Calculated properties

transition-state theory on r2SCAN+rVV10 (no better than guessing on published processes) gives the initial uptake of HfCl4 after the inhibitor thiophene (100 Pa; a layer with a one-molecule gap in each cell wherever it stays) on bare W(110) versus amorphous Si3N4 with 4.3 NH2 and 4.3 NH per nm² (precursor at 10 Pa) (remark: this method missed its lab check on sticking probabilities; first steps on ideal surfaces, not a film's selectivity; one patch of a glass that a learned potential made; the slab has a lower form; this approach missed its lab check on selectivity; uptake on Si3N4 may be too high; uptake on W(110) may be too high) a log10[uptake rate on W(110) / uptake rate on Si3N4] at 150 °C of 0.0, a log10[uptake rate on W(110) / uptake rate on Si3N4] at 250 °C of 0.0 and a log10[uptake rate on W(110) / uptake rate on Si3N4] at 350 °C of 0.0.